First-principles data

2H-WS2 (P63/mmc), C on S's site next to a vacancy of S, 2H polytype, at the measured lattice, charge 0, atom: W with 1 C at 1.97 Å and 4 S at 2.37 to 2.39 Å, 2.0 Å from the defect by r²SCAN ΔSCF (remark: such values missed their lab check, which had only other elements) => core-level W 4f binding-energy shift (relative to the perfect crystal) -0.16 eV, initial-state part of the W 4f shift (relative to the perfect crystal) -0.11 eV, final-state (screening) part of the W 4f shift (relative to the perfect crystal) -0.05 eV
2H-WSe2 (P6_3/mmc, #194), vacancy-H pair (v_W–H_i), 2H polytype, at the measured lattice, charge -1, atom: W with 1 H at 1.86 Å and 6 Se at 2.53 to 2.55 Å, 1.9 Å from the defect by PBEsol ΔSCF on r²SCAN geometries (remark: such values missed their lab check, which had only other elements; the ground state's spin is unsure) => core-level W 4f binding-energy shift (relative to the perfect crystal) -0.23 eV
monoclinic HfO2(010) sandwiched between W(110) electrodes with 5.6 additional O atoms/nm², W atom (bonded to 2 O at 2.04 to 2.21 Å, 1 N at 2.14 Å and 6 W at 2.69 to 3.25 Å; bonded to the added N; in the electrode's outer plane) at N on O's site (1.7 Å into the monoclinic HfO2(010) from the electrode's outer plane) in a stack by LAK ΔSCF on r²SCAN geometries (remark: atoms' shifts narrowly missed their lab check; one small model of the interface) => core-level W 4f binding-energy shift (relative to the same atom without the defect) 0.09 eV
monoclinic HfO2 (P21/c), W on Hf's site next to interstitial O, charge 0, atom: W with 8 O at 1.88 to 2.47 Å, part of the defect by PBEsol ΔSCF on r²SCAN geometries (remark: such values missed their lab check, which had only other elements) => core-level W 4f binding-energy shift (relative to W on Hf's site at charge +2) -0.74 eV